Calculated properties

Formula	Case	Method	Remark	Result
gaseous MgCl(NHtBu)	name: (tert-butylamido)chloromagnesium	B2GP-PLYP-D3(BJ)//ωB97X-D3(BJ)	not checked against measurements	IP_vert 8.10 eV; adiabatic ionization energy 7.84 eV; AEA 0.64 eV; VDE of the anion 1.34 eV
gaseous GaF2(OH)	name: difluoro(hydroxo)gallium	B2GP-PLYP-D3(BJ)//ωB97X-D3(BJ)	not checked against measurements	IP_vert 12.93 eV; adiabatic ionization energy 11.91 eV; vertical EA 0.35 eV; AEA 1.34 eV; VDE of the anion 2.70 eV
gaseous Mo(CF3)Cl5	name: pentachloro(trifluoromethyl)molybdenum	B2GP-PLYP-D3(BJ)//ωB97X-D3(BJ)	not checked against measurements	IP_vert 10.30 eV; adiabatic IE with rearrangement upon ionization 7.38 eV; vertical EA 3.90 eV; AEA 4.26 eV; VDE of the anion 4.32 eV
gaseous CClBrI	name: bromochloroiodomethyl radical	ωB97M-V//ωB97X-D3(BJ)	not checked against measurements	IP_vert 7.97 eV; vertical EA 1.09 eV; AEA 2.23 eV; VDE of the anion 3.17 eV
gaseous InO2	name: indium dioxide	CCSD(T)//ωB97X-D3(BJ)	not checked against measurements	IP_vert 9.98 eV; vertical EA 3.58 eV; AEA 3.70 eV; VDE of the anion 3.79 eV
gaseous MoO(OH)2	name: dihydroxooxomolybdenum	r²SCAN-D4//ωB97X-D3(BJ)	not checked against measurements; a ground state's spin is unsure	IP_vert 8.30 eV; adiabatic ionization energy 7.76 eV; vertical EA 0.84 eV; AEA 1.15 eV
gaseous Ta(CF3)Cl4	name: tetrachloro(trifluoromethyl)tantalum	ωB97M-V//ωB97X-D3(BJ)	not checked against measurements	IP_vert 11.05 eV; adiabatic ionization energy 9.14 eV; vertical EA 2.42 eV; AEA 2.91 eV; VDE of the anion 3.36 eV
gaseous AsHEt	name: ethylhydridoarsenic	CCSD(T)//ωB97X-D3(BJ)	not checked against measurements	IP_vert 8.46 eV; vertical EA 0.92 eV; AEA 1.04 eV; VDE of the anion 1.02 eV
gaseous SeH(OMe)	name: hydrido(methoxo)selenium	PBE0-D3(BJ)//ωB97X-D3(BJ)	not checked against measurements	IP_vert 9.16 eV; adiabatic ionization energy 8.60 eV; AEA 0.67 eV; VDE of the anion 2.18 eV
gaseous GaCl3(OH2)	name: aquatrichlorogallium	PBE0-D3(BJ)//ωB97X-D3(BJ)	not checked against measurements	IP_vert 10.85 eV; adiabatic ionization energy 10.26 eV; vertical EA 0.30 eV; adiabatic electron affinity (AEA) with the anion as a loose complex of fragments 1.57 eV; vertical detachment energy of the anion (weakly bound fragments) 3.61 eV
gaseous ZrCl2(OEt)	name: dichloro(ethoxo)zirconium	r²SCAN-D4//ωB97X-D3(BJ)	not checked against measurements	IP_vert 7.24 eV; adiabatic ionization energy 6.99 eV; vertical EA 0.66 eV; AEA 0.73 eV; VDE of the anion 0.78 eV
gaseous Mo(EtCp)2H2	name: bis(ethylcyclopentadienyl)dihydridomolybdenum	B2GP-PLYP-D3(BJ)//ωB97X-D3(BJ)	not checked against measurements	IP_vert 6.19 eV; adiabatic ionization energy 6.01 eV
gaseous AlMe2(OEt)	name: ethoxodimethylaluminium	PBE0-D3(BJ)//ωB97X-D3(BJ)	not checked against measurements	IP_vert 9.33 eV; adiabatic ionization energy 8.81 eV
gaseous InH2(SiMe3)	name: dihydrido(trimethylsilyl)indium	B2GP-PLYP-D3(BJ)//ωB97X-D3(BJ)	not checked against measurements	IP_vert 8.54 eV; adiabatic ionization energy (cation is a weakly bound complex of fragments) 6.37 eV; vertical EA 0.43 eV; AEA 0.64 eV; VDE of the anion 1.19 eV
gaseous n-C5H12	name: pentane	ωB97M-V//ωB97X-D3(BJ)	-	IP_vert 11.09 eV; adiabatic ionization energy 10.01 eV
gaseous AlMe3(PH3)	name: trimethyl(phosphine)aluminium	ωB97M-V//ωB97X-D3(BJ)	not checked against measurements	IP_vert 9.17 eV; adiabatic ionization energy 8.20 eV
gaseous InCl2(NC4H8)	name: dichloro(pyrrolidino)indium	r²SCAN-D4//ωB97X-D3(BJ)	not checked against measurements	IP_vert 8.26 eV; vertical EA 0.56 eV; AEA 1.99 eV; VDE of the anion 2.60 eV
gaseous NF2Br	name: bromodifluoroamine	PBE0-D3(BJ)//ωB97X-D3(BJ)	-	IP_vert 11.34 eV
gaseous GeH2(PH3)	name: dihydrido(phosphine)germanium	r²SCAN-D4//ωB97X-D3(BJ)	not checked against measurements	IP_vert 8.23 eV; adiabatic ionization energy 7.57 eV; adiabatic electron affinity (AEA) with the anion as a loose complex of fragments 0.45 eV; vertical detachment energy of the anion (weakly bound fragments) 1.41 eV
gaseous W(CO)(NH3)	name: ammine(carbonyl)tungsten	r²SCAN-D4//ωB97X-D3(BJ)	not checked against measurements	IP_vert 5.56 eV; adiabatic ionization energy 5.58 eV; vertical EA 0.70 eV; AEA 0.91 eV
gaseous CH3CF=CH2	name: 2-fluoropropene	CCSD(T)//ωB97X-D3(BJ)	-	IP_vert 10.06 eV; adiabatic ionization energy 9.64 eV
gaseous WHCl4	name: tetrachlorohydridotungsten	CCSD(T)//ωB97X-D3(BJ)	not checked against measurements	IP_vert 8.31 eV; adiabatic ionization energy 8.16 eV; vertical EA 2.47 eV; AEA 3.15 eV; VDE of the anion 3.58 eV
gaseous ZrCl3(NHtBu)	name: (tert-butylamido)trichlorozirconium	PBE0-D3(BJ)//ωB97X-D3(BJ)	not checked against measurements	IP_vert 9.18 eV; adiabatic ionization energy 8.61 eV; vertical EA 0.56 eV; AEA 0.99 eV; VDE of the anion 1.53 eV
gaseous RhCl	name: rhodium monochloride	r²SCAN-D4//ωB97X-D3(BJ)	not checked against measurements	IP_vert 8.88 eV; adiabatic ionization energy 8.78 eV; vertical EA 1.57 eV; AEA 1.64 eV; VDE of the anion 1.66 eV